First-principles data

Q: What does optB86b-vdW give for 4-layer WS2 with AbA BcB CbC AcA stacking (site letters run upward through the stack, cations lowercase and anions uppercase) (remark: not checked against measurements)?
A: The fixed lattice constant (a = a_monolayer) is 3.168 angstrom, the interlayer binding energy per van der Waals gap is 25.16 meV/Å^2, the electrostatic potential offset between vacuum plateaus (top minus bottom) is 0.0 mV and the P_2D (out of plane, positive upward) is 0.000 pC/m.

Task: estimate the CCSD(T)//ωB97X-D3(BJ) result for the gas-phase dissociative electron attachment e⁻ + MgI(OH) → Mg(OH) + I⁻ (remark: not checked against measurements).
Answer: thermodynamic threshold (T = 0 K) 0.49 eV

Task: estimate the harmonic transition-state theory on optB88-vdW//rev-vdW-DF2 result for the reaction Al(N(CH3)2)Cl* → Al(N(CH3)2)* + Cl* on Al/Ni-terminated NiAl(110) (remark: the same calculation in rev-vdW-DF2 missed its lab check on barriers).
Answer: log10 of the forward rate constant in s⁻¹ at 200 °C 3.0, log10 of the forward rate constant in s⁻¹ at 300 °C 4.9, log10 of the forward rate constant in s⁻¹ at 400 °C 6.3 and log10 of the reverse reaction rate per site in s⁻¹ at unit coverages and 300 °C 12.6

Q: What does HSE06 on r2SCAN+rVV10 geometries give for vacancy-compensated Cd-doped Pca2₁ HfO2, Cd on 3.12% of cation sites and vacancies on 1.56% of O sites (stress-free, single Hf31CdO63 special quasirandom structure, collective polarization reversal through the nonpolar tetragonal intermediate)?
A: The calculated band gap Eg (at the transition state) is 5.2 eV.

Q: What does transition-state theory on r2SCAN+rVV10 give for the reaction HfCp(OMe)3 → Hf(C5H5)(OMe)2* + OMe* (HfCp(OMe)3 = (cyclopentadienyl)trimethoxohafnium) at a full inhibitor layer of acetic acid (bound by AcOH → C2H3O2* + ½ H2; 7.6 per nm²), less one molecule per cell, on bare Ru(0001) surface (1.57 nm² periodic slab, gas held at 10 Pa) (remark: not checked against measurements; an unconfirmed saddle; the inhibitors move aside, over an unknown barrier; with estimated vibrations)?
A: The log10 A (s⁻¹), reaction from the adsorbed state, 250 °C is 9.1 and the decadic logarithm of the rate coefficient in s⁻¹ for reaction out of the adsorbed state at 250 °C is -7.6.

Q: What does r2SCAN with semicore states give for an O atom (bonded to 3 Ga at 1.83 to 1.98 Å) (the higher in coupling of 2 such) in Ga-Zn-O in the amorphous phase (Ga:Zn at. ratio 2:1) (pristine structure from quench run 2) (remark: such values missed their lab check; a learned potential made the glass)?
A: The ¹⁷O quadrupolar coupling constant C_Q is 5.79 MHz.

Task: estimate the RPBE//rev-vdW-DF2 result for the surface reaction Ta(NH3)I2(a) → Ta(NH3)I(a) + I(a) on the N termination of ε-TaN(10-11) (remark: this method puts whole depositions too far uphill).
Answer: reaction energy with each species adsorbed separately -0.21 eV

Q: What does ωB97M-V//ωB97X-D3(BJ) give for gaseous MoO2F?
A: The ground-state multiplicity is 2.